Calculated properties

formula & functional & remark & E$_{th}$ (thermochemical, 0 K) [eV] \\
\hline
gas-phase dissociative ionization e⁻ + MoO2Cl2(NMe3) → MoO2Cl(NMe3) + Cl⁺ + 2 e⁻ & PBE0-D3(BJ)//ωB97X-D3(BJ) & not checked against measurements & 16.26 \\
SF$_4$⁺ formation from gas-phase SF$_4$Cl (e⁻ + SF$_4$Cl → SF$_4$⁺ + Cl + 2e⁻) & ωB97M-V//ωB97X-D3(BJ) & not checked against measurements & 11.90 \\
dissociative electron attachment to gas-phase MoS$_3$ yielding S⁻ and MoS$_2$ & ωB97M-V//ωB97X-D3(BJ) & not checked against measurements; unsure, as CCSD(T) disagrees & 1.87 \\
electron-impact fragmentation of SeF$_6$ gas into the cation SeF$_5$⁺ and the atomic anion F⁻ & PBE0-D3(BJ)//ωB97X-D3(BJ) & not checked against measurements & 11.15 \\
Cu⁺ + OAc + 2e⁻ product channel in the electron ionization of gas-phase Cu(OAc) & B2GP-PLYP-D3(BJ)//ωB97X-D3(BJ) & not checked against measurements & 11.24 \\
WCl$_4$⁺ + OH⁻ channel in the electron-impact ion-pair dissociation of gas-phase WCl$_4$(OH) & ωB97M-V//ωB97X-D3(BJ) & not checked against measurements & 10.00 \\
the gas-phase dissociative ionization e⁻ + Mn(CO) → Mn + CO⁺ + 2 e⁻ & B2GP-PLYP-D3(BJ)//ωB97X-D3(BJ) & not checked against measurements & 14.03 \\
gas-phase dissociative electron attachment e⁻ + Ge(OMe) → Ge⁻ + OCH3 & ωB97M-V//ωB97X-D3(BJ) & not checked against measurements & 2.46 \\